Calculations on polar orthorhombic (Pca21) HfO₂ with La on 3.12% of the cation sites and Nb on 3.12% of the cation sites (fully relaxed Hf₃₀LaNbO₆₄ supercell, one special quasi-random structure) with r2SCAN+rVV10 yield an effective coordination of La atoms of 6.8, a d_mean(La), bond length of 2.360 Å, an effective coordination of Hf atoms of 6.7, a d_mean(Hf), bond length of 2.132 Å, an effective coordination of Nb atoms of 6.4 and a d_mean(Nb), bond length of 2.047 Å.
With transition-state theory on r2SCAN+rVV10, we obtain for the reaction Mo(NMe2)4 → Mo(NMe2)3* + NMe2* (Mo(NMe2)4 = tetrakis(dimethylamido)molybdenum) at a full inhibitor layer of aniline (bound by aniline → C6H6N* + ½ H2; 2.6 per nm²) on clean (110) facet of Mo (in-plane cell area 1.54 nm², pressure of the gas 10 Pa) (remark: not checked against measurements; a structure isn't fully relaxed; from a constrained structure, not a true saddle; the final products' energy is unknown; with estimated vibrations) a log₁₀ of the net reaction rate per surface site (s⁻¹) at 150 °C, side reactions ignored of -48.1, a log₁₀ of the net reaction rate per surface site (s⁻¹) at 250 °C, side reactions ignored of -40.0 and a log₁₀ of the net reaction rate per surface site (s⁻¹) at 350 °C, side reactions ignored of -34.4.
Calculations on the etch step (*Si)GeH2F → *SiF + GeH2(g) (GeH2 leaving) on Si(111) surface with each topmost Si atom bonded to one H atom (cell area 1.15 nm²) with HSE06-D3(BJ)//r2SCAN+rVV10 (remark: its k-points omit Γ, so the gap may be too wide) yield a calculated electronic gap of the starting thin slab model, counting surface states of 1.85 eV, a HOMO level of the slab before the etch step (E_vac = 0) of -5.49 eV, a lowest unoccupied level of the slab relative to the vacuum level before reaction of -3.63 eV, a calculated thin-slab band gap including surface states after the reaction step and removal of any gaseous product of 1.84 eV, a slab HOMO energy vs. vacuum after reaction, with any gas-phase product removed of -5.50 eV and an E_LUMO − E_vac of the slab (after the step, any gaseous product desorbed) of -3.66 eV.
Calculations on dissociation of adsorbed IrO(acac) into adsorbed IrO and adsorbed acetylacetonate on the (211) surface of Ir (acac: acetylacetonate) with optB88-vdW//rev-vdW-DF2 (remark: the same calculation in rev-vdW-DF2 missed its lab check; the barrier may be too low, as DFT didn't follow the whole path) yield a transition-state energy relative to the adsorbed reactant of 0.51 eV.